First-principles data

| Compound | Functional | Remark | Result |
|---|---|---|---|
| a-Mg₀.₅Zr₀.₅O₁.₅ | r2SCAN+rVV10 | a learned potential made the glass | gravimetric density 4.542 g/cm³; Young's modulus 139 GPa; average number of nearest neighbors per cation 5.65; mean bond length 2.088 Å; ΔE_form -3.35 eV atom⁻¹ |
| Co₀.₄₄Nb₀.₁₅Fe₀.₁₄B₀.₂₇ amorphous alloy | r²SCAN | a learned potential made the glass | gravimetric density 7.997 g/cm³; mean number of nearest neighbours 11.8; mean bond length 2.456 Å; ΔE_form -0.0865 eV atom⁻¹ |
| a-In₀.₅₇Hf₀.₂₅Zn₀.₁₈O₁.₅₄ | r2SCAN+rVV10 | a learned potential made the glass | gravimetric density 7.377 g/cm³; Young's modulus 108 GPa; average number of nearest neighbors per cation 5.51; mean bond length 2.120 Å; ΔE_form -2.30 eV atom⁻¹ |
| a-Hf₀.₅₄Ta₀.₃₇La₀.₀₉O₂.₁₄ | r2SCAN with HSE06's shift | a learned potential made the glass | theoretical E_g (Tauc) 4.95 eV; index of refraction at 633 nm 2.119 |
| a-As₀.₂₉Sb₀.₂Te₀.₅₁ | r2SCAN with HSE06's shift | a learned potential made the glass | index of refraction at 1550 nm 4.752 |
| amorphous Ti18Zr15.3O66.7 | r2SCAN+rVV10 | a learned potential made the glass | gravimetric density 4.729 g/cm³; Young's modulus 132 GPa; average number of nearest neighbors per cation 6.18; mean bond length 2.044 Å; ΔE_form -3.47 eV atom⁻¹ |
| a-Zr₀.₅₂Sr₀.₃₃La₀.₁₅O₁.₅₉ | r²SCAN | a learned potential made the glass | static relative permittivity 19.9 |
| amorphous La65Zr18Al17 oxide | r2SCAN with HSE06's shift | a learned potential made the glass | theoretical E_g (Tauc) 5.29 eV; index of refraction at 633 nm 2.033 |